DFT results

Formula, Symmetry, Case, observed, Theory, Remark, Result
TaW5, C2/m, "(100) surface plane, 19.0 Å film", -, HSE12s, doubtful: it includes the strain energy of another functional's geometry, surface energy σ 4.59 J/m^2
KBr3, P-1, "(110) surface plane, 10.9 Å film", -, PBEsol, -, conduction band minimum below the vacuum level 4.59 eV
MgHg2Zn2S5, R3m, "neutral O interstitial (O_i), 30-atom cell, from the pure elements", -, r2SCAN, -, E_f -0.53 eV
ZrTi2O6, C2, -, -, PBEsol, -, computed largest eigenvalue gap in the neighborhood of the Fermi level 3.790 eV; computed electronic gap between occupied and empty levels 3.790 eV
ScCoTiSi2, C2/m, "(010) surface plane, 7.7 Å film", -, r2SCAN, -, density of electronic states g(E) within roughly 0.2 eV on either side of the Fermi level 0.884 states/eV per atom
MgPbSe2, P-1, -, -, HSE06, -, computed largest eigenvalue gap in the neighborhood of the Fermi level 1.221 eV; computed electronic gap between occupied and empty levels 1.221 eV
Mg6Pd2Cu, P-3m1, "(11-20) surface plane, 4.6 Å film", -, r²SCAN+SOC, -, electron work function 3.45 eV
PdAgO2, C2/m, "(100) surface plane, 11.5 Å film", -, HSE06, -, computed bandgap energy 1.32 eV
CdZnS2, Cm, "(010) surface plane, 7.9 Å film", -, HSE06, -, mean NN distance 2.346 Å; film thickness measured between the outermost atomic centers 6.445 Å; shortest interatomic distance 2.266 Å
CdO, P63/mmc, "(0001) surface, 4.7 Å film", bulk CdO (phase not stated): band gap 0.84 eV (low-temperature data where available), PBEsol, -, computed bandgap energy 0.62 eV
Hf4TiS10, P-3m1, "Sb substituting for Ti, 1 in 4", -, HSE06+D3(BJ), -, computed largest eigenvalue gap in the neighborhood of the Fermi level 0.351 eV; computed electronic gap between occupied and empty levels 0.000 eV
CaScCuS2Te, Cmcm, "Sb substituting for Te, 1 in 6", -, HSE06, -, computed electronic gap between occupied and empty levels 0.000 eV
Lu2NBi, P4/nmm, -, -, PBEsol, -, atomic volume 21.3 Å³/atom
Hf6NiSe2, P31m, "neutral H interstitial (H_i), 27-atom cell", -, PBEsol, -, density of electronic states g(E) within roughly 0.4 eV on either side of the Fermi level 0.588 states/eV per atom
stannite Cu2HgGeS4, I-42m, -, "a = 5.49, c = 10.55 Å (stannite, 300 K), density 5.5339 g/cm³ (tetragonal, low-temperature modification, X-ray density)", r2SCAN, -, unit-cell edge length a 5.509 Å; c-axis length 10.49 Å; mass density 5.512 g/cm^3; mean NN distance 2.304 Å; average distance from S to its 4 nearest neighbors 2.356 Å
MgCd2ZnTe4, R3m, "P substituting for Te (next to 1 Cd and 3 Zn), 1 in 16", -, HSE06, "doubtful: the k-mesh, or the interpolation on it, may be too coarse", computed largest eigenvalue gap in the neighborhood of the Fermi level 1.814 eV